{"formula": "ZnSiO3", "sg": "C2/m", "case": "-2.25% uniaxial strain along [010], other dimensions held", "xc": "PBEsol", "remark": "doubtful", "hole eff. mass (directional harmonic avg.) [m₀]": 1.221}
{"formula": "GaYN2", "sg": "P3m1", "xc": "LDA", "remark": "doubtful", "hole eff. mass (directional harmonic avg.) [m₀]": 1.704}
{"formula": "Cs2NaLaCl6", "sg": "P4/mmm", "case": "at 2 GPa", "xc": "LDA", "remark": "doubtful", "hole eff. mass (directional harmonic avg.) [m₀]": 3.383}
{"formula": "GaAlO3", "sg": "R32", "xc": "r²SCAN", "hole eff. mass (directional harmonic avg.) [m₀]": 1.518}